Simulation summary

α-cristobalite SiO<sub>2</sub>(101) slab terminated by 4.9 single Si–OH groups per nm² of surface, etch step (*CH2)(*O)2SiF + HF(g) + HF(g) → (*CH2)(*O)SiF2 + *OH + HF(g) (HF breaking the Si-O back bond, with a second HF as the proton's relay; CH2 in place of one of the site's O neighbours), 1.63 nm² cell / transition-state theory on r2SCAN+rVV10 (remark: this method missed its lab check on barriers; a higher saddle may lie on the way) / log10 of the forward rate constant (s⁻¹) at 25 °C, starting from the adsorbed reactant: -15.5 / log10 of the forward rate constant (s⁻¹) at 250 °C, starting from the adsorbed reactant: -3.8 / log10 of the forward rate constant (s⁻¹) at 600 °C, starting from the adsorbed reactant: 2.4
Cu self-diffusion along the Σ19 (331)[1-10] symmetric tilt grain boundary in fcc Cu / r²SCAN (remark: this method missed its lab check) / vacancy formation energy E<sub>v</sub>^f (Cu): 0.84 eV / copper self-interstitial formation energy: 0.79 eV
single Cs atom on free-standing monolayer 1H-WSe<sub>2</sub> with a single W vacancy / RPBE on r2SCAN+rVV10 geometries (remark: not checked against measurements) / permeation barrier through the sheet from the upper side, relative to the adsorption site where the atom lands: 5.42 eV / crossing barrier from the lower face to the upper face, with the landed adatom as initial state: 5.42 eV
NiI<sub>2</sub> on the Ni/Si-terminated (111) surface of NiSi / RPBE//rev-vdW-DF2 (remark: the same calculation in rev-vdW-DF2 missed its lab check on binding energies; some starts fell apart, so it may be short-lived) / harmonic-oscillator adsorption free energy at 10 Pa, 200 °C: -1.58 eV / harmonic-oscillator adsorption free energy at 10 Pa, 300 °C: -1.31 eV / harmonic-oscillator adsorption free energy at 10 Pa, 400 °C: -1.04 eV